Calculated properties

Crystal	Space group	System	Functional	Remark	Density of states N(E) averaged over approximately E_F ± 0.4 eV [states/eV per atom]
delta′-NbN	P63/mmc	Ga substituting for Nb, 1 in 24	AM05	-	0.257
hexagonal AuTi4SiN2	P-6m2, No. 187	-	LDA	-	0.527
triclinic Ge3Si11C2	P1, No. 1	-	LDA	-	0.107
orthorhombic AgAu3La2	Fmmm, No. 69	Cd_Au defect (site 1 of 2), site fraction 1/18	HSE03	-	0.650
tetragonal Ga6AuY	P4/mmm, No. 123	Pd_Au defect, site fraction 1/4	HSE06	-	0.238
tetragonal Ga3CuBa2Ge4	P-4m2, No. 115	La_Ba defect, with 10% lanthanum	PBEsol	doubtful	0.290
tetragonal Ca6As3O2	I4/mmm, No. 139	neutral Vac_As defect (8-fold site), 33 atoms/cell	MS-B86bl	-	0.090
tetragonal CuSrSi3	I4mm, No. 107	As_Si defect (5-fold site), site fraction 1/27	r2SCAN	-	0.218